alpha-hafnium tetrafluoride by DFT (r2SCAN) → volumetric mass density 7.11 g/cm^3, energy relative to competing phases -4037 meV/atom, cohesive energy Ec 6.05 eV/atom; vs experimental value: HfF4 (C2/c): cohesive energy 5.97 eV per atom (heats of formation); HfF4 (monoclinic, C2/c): density 7.13 g/cm³
perovskite rubidium manganese fluoride by r2SCAN+rVV10 → net magnetization 0.0 Bohr magnetons per atom
TiW2O8 (C2/c) by DFT (r2SCAN) → net magnetization 0.0 Bohr magnetons per atom
Sc2AlSi2(310) surface (P4/mbm) by DFT (r2SCAN) → specific surface energy 1.3 J/m²